Crystal; Symmetry; Case; Method; Result
Y2Cu4Ge3Si; P-4m2; -; DFT-r2SCAN; absorptive part ε2 of the interband dielectric function averaged from 800 to 2500 nm 28
NdOs4Sb12; Im-3; 189Os Mössbauer spectrum; DFT-r2SCAN; Os IS (vs. 189Ir source) 0.75 mm/s
Ba5As2; C2/c; -; r²SCAN+rVV10; "unscreened plasma frequency 0.92 eV; root-mean-square Fermi velocity 1.57 ×10⁵ m/s; resistivity–mean free path product (ρλ) 102 ×10⁻¹⁶ Ω m²; lowest free-carrier plasma energy 0.73 eV; ħω_p (max) 1.09 eV; ρλ along the most favorable axis 73.8 ×10⁻¹⁶ Ω m²"
Sc₄TiAl₃; P4/mmm, tetragonal; -; DFT-r2SCAN; "Sc 3d orbital occupancy per atom 1.9; scandium 3d band centre (filled states only, Fermi level at zero) -1.41 eV; Ti 3d orbital occupancy per atom 2.9; titanium 3d band centre (filled states only, Fermi level at zero) -0.93 eV; Al 3p orbital occupancy per atom 2.5; aluminum 3p band centre (filled states only, Fermi level at zero) -2.16 eV"
La3Cu2Sn3; Cmcm; -; DFT-r2SCAN; cell volume per atom 26 Å³/atom
Na₃Ca₂BiO₆; Fddd, orthorhombic; -; DFT-r2SCAN; electron effective mass 0.55 mₑ
Rb3Cu2Cl7; Ccce; -; r²SCAN+rVV10; "electron effective mass along c 2.5 mₑ; electron effective mass me* along the a direction 2.6 mₑ; electron mass parallel to the b-axis 41 mₑ"
CaNi2Al2; P4/nmm; -; DFT-r2SCAN; "energy width ΔE of the hyperbolic window 0.00 eV; absorptive part ε2 of the interband dielectric function averaged from 800 to 2500 nm 43"
Y4SnAsTe2; P2/m; -; r²SCAN+rVV10; "mean Bader charge on yttrium atoms 1.72 e; mean Bader charge on tin atoms -2.00 e; mean Bader charge on arsenic atoms -1.96 e; mean Bader charge on tellurium atoms -1.45 e"
C₇H₁₅F₆N₂O₂P; P2₁, monoclinic; -; r²SCAN+rVV10; "hole effective mass along a 1.3 mₑ; hole effective mass along the b axis 4.4 mₑ"
La₃YAl₈; R3m, rhombohedral; -; DFT-r2SCAN; "energy width ΔE of the hyperbolic window 0.00 eV; absorptive part ε2 of the interband dielectric function averaged from 800 to 2500 nm 50"
MgMo₂O₂(PO₄)₂; P-1, triclinic; -; r²SCAN+U; "elastic constant C44 106 GPa; elastic constant C55 83.3 GPa; elastic constant C66 43.3 GPa; elastic constant C14 -6.6 GPa; elastic constant C15 17.8 GPa; elastic constant C16 5.7 GPa"